Calculated properties

DFT-r2SCAN gives a carbon antisite on the silicon site paired with a chlorine substitutional on carbon in 4H-SiC (4H polytype, charge +3, on the Si site with 4 C at 1.88 to 1.89 Å and the C site with 4 Si at 1.88 to 1.90 Å, atom: Cl with 3 Si at 2.22 to 2.23 Å and 1 C at 2.49 Å, part of the defect) a ground-state Bader charge of Cl of -0.88 e.
r2SCAN on r2SCAN+rVV10 geometries gives a surface Cl atom (bonded to Cl and Ti; 0.1 Å above the adsorbate-free surface's top heavy atom) beside reacted F2 (split into 2 × F (on Ti)) on chlorinated rutile TiO2(110), with 2.6 terminal Cl and 2.6 bridging Cl per nm² (adsorbed at an areal density of 0.87/nm²) (remark: other products may be lower) a Bader charge on Cl in the ground state of 0.00 e.